First-principles data

## ZrIrSi [Pnma]
GGA-PBE results
incompressibility: 203 GPa

## TiClF3 [P63/m]
r²SCAN+rVV10 results
incompressibility: 25 GPa

## TbTa2B6 [P6/mmm]
GGA-PBE results
incompressibility: 253 GPa

## CoPt2ScO6 [Imma]
r²SCAN+U results
incompressibility: 229 GPa

## WNi2Os [Pmmn]
r²SCAN results
incompressibility: 305 GPa

## NaAuBr2 [R-3m]
GGA-PBE results
incompressibility: 11 GPa

## YCo2P2 [I4/mmm]
r²SCAN results
incompressibility: 156 GPa

## KTl(CO3)2 [R-3]
r²SCAN+rVV10 results
incompressibility: 54 GPa

## LiV3N4 [Pnnm]
r²SCAN results
incompressibility: 278 GPa

## Ni2Al2Si [P-3m1]
GGA-PBE results
incompressibility: 148 GPa

## Mn2(CN2)N [R-3m]
r²SCAN results
incompressibility: 143 GPa

## BeAlB [P-3m1]
r²SCAN results
incompressibility: 142 GPa

## FeSb2O6 [P1]
r²SCAN+U results
incompressibility: 149 GPa

## Sc2ZrNi4Si4 [Immm]
GGA-PBE results
incompressibility: 151 GPa

## FeBe3 [I4/mmm]
r²SCAN results
incompressibility: 131 GPa

## Ag2S [Cmcm]
r²SCAN+rVV10 results
incompressibility: 46 GPa